First-principles data

## BiCu<sub>2</sub>Sn<sub>4</sub> (space group R-3m)
r2SCAN meta-GGA results
density: 8.010 g/cm3
avg. NN distance r<sub>NN</sub>: 2.790 Å
lattice parameter a: 4.417 Å
cell length c: 29.86 Å
average distance from the Bi site to its 8 nearest neighbors: 3.196 Å

## zinc blende gallium arsenide (space group F-43m), +3% [001] uniaxial strain
HSE06 hybrid DFT results
calculated band gap: 1.2 eV
lab value: unstrained GaAs (F-43m): band gap 1.42 eV (300 K)

## TiNbWRu (space group Pmmm)
r2SCAN+SOC results
cell volume per atom: 16 Å3/atom

## CsBa<sub>2</sub>TaO<sub>5</sub> (space group Immm)
DFT (PBEsol) results
polycrystalline shear wave velocity: 2.400 km/s
Θ<sub>D</sub> (elastic): 305.9 K

## CuV2O6 (space group P-1), +0.5% uniaxial strain along [001]
r2SCAN+rVV10 results
total magnetic moment per atom: 0.1 Bohr magnetons per atom

## Ba2CN2BrI (space group Cm)
DFT (PBEsol) results
total (electronic + ionic) dielectric constant: 10

## IrCuGa<sub>4</sub> (space group P4/mmm)
DFT (PBEsol) results
compression modulus: 114 GPa

## CeFeGe3 (space group I4mm), -2% uniaxial strain along [001]
r2SCAN meta-GGA results
mean lateral strain ε<sub>lat</sub>: 0.559 %